First-principles data

- MnPRu (P4/nmm): r²SCAN formation energy -0.58 eV atom⁻¹
- Ce3HgN (Pm-3m): GGA-PBE density 8.91 g/cm³, energy above the lowest-energy combination of other phases -25 meV atom⁻¹, energy of cohesion 4.45 eV atom⁻¹, D(EF) 1.65 per eV per atom
- Al3Hf3Ni2Pt (P-62m): r²SCAN calculated band-gap energy 0.00 eV
- Lu2Ni3Si (P63/mmc): GGA-PBE average volume per atom 15.1 Å³/atom
- Mg3Ti4V2N9 (I41/a), no spin: r²SCAN bulk modulus 247 GPa
- NaLi2BN2 (Pnnm): r²SCAN net magnetization 0.00 μB/atom
- potassium tetrafluoroaurate(III) (Cc): HSE calculated smallest direct band-gap energy Eg,dir 4.87 eV
- RhSn2 (Fm-3m): r²SCAN net magnetization 0.00 μB/atom
- B2NdRu2 (Fddd): GGA-PBE bulk modulus 175 GPa
- Ga2NiV5 (P-4m2): r²SCAN formation energy -0.25 eV atom⁻¹
- C4K2N4Ni2Pb (I4/mmm): r²SCAN (remark: the magnetic order is undecided) net magnetization 0.01 μB/atom
- Br3Cl3CrRu (R3): r²SCAN+U largest site-resolved magnetic moment 2.81 Bohr magnetons, μ_0M_s 0.00 T, energy advantage of parallel spin alignment over the best alternative arrangement -8 meV per magnetic atom
- BaCl4Tl2 (I-42d): r²SCAN+rVV10 formation energy -1.97 eV atom⁻¹
- BaPtSn3 (I4mm): r²SCAN density 8.42 g/cm³, energy above the lowest-energy combination of other phases -64 meV atom⁻¹, energy of cohesion 4.23 eV atom⁻¹, D(EF) 0.34 per eV per atom
- U3Ir3Zn3H2 (P-62m): r²SCAN (remark: the magnetic order is undecided) net magnetization 0.00 μB/atom
- Be9Cu8Zr2 (R-3m): r²SCAN density 6.18 g/cm³, energy above the lowest-energy combination of other phases -3 meV atom⁻¹, energy of cohesion 4.24 eV atom⁻¹, D(EF) 0.28 per eV per atom